Calculated properties

At the HSE06+D3 level, an atomically thin sheet of ZnTe (R-3m) (1 monolayer) shows a calculated bandgap of 1.88 eV. In experiments on bulk ZnTe (F-43m), the band gap is 2.26 eV (298 K).
At the PBEsol level, a neutral Na vacancy (site 2 of 3) in Na3WO3F3 (R3) (30-atom cell) shows a net spin magnetic moment per cell of 0.954 Bohr magnetons and a largest single-site spin moment (m_max) of 0.152 Bohr magnetons.
At the PET-OMAD-S (machine-learned potential) level, Ag7AuAl2Sb (Cm) shows a volume of 17.1 Å^3/atom.
At the r2SCAN+rVV10 level, manganese substituting for niobium (MnNb) (site 1 of 2) in Nb3Ni5Sb5 (P1) (sublattice concentration 1/6) shows a substitution energy E_sub of 1.29 eV.
According to DSH, HgS (Pnma) has a calculated bandgap of 2.63 eV. When HgS (cinnabar (alpha), P3121) is measured, the band gap is 2.1 eV (direct).
At the PBEsol level, Ga substituting for Zn in CePd2Zn3 (P6/mmm) (1 in 18) shows an a-axis lattice constant of 5.225 angstrom, a c-axis length of 4.321 angstrom, an average of the 8 shortest interatomic distances from the doping site of 2.635 angstrom and a change in cell volume per atom of 0.045 %.
At the PBEsol level, Ga4N3P(11-20) (R3m) (6.7 Å thick film) shows a surface energy σ of 0.96 J/m^2.
According to r2SCAN, the (010) surface of Mg2ZnSi (Amm2) (5.8 Å film) has a surface energy σ of 0.97 J/m^2.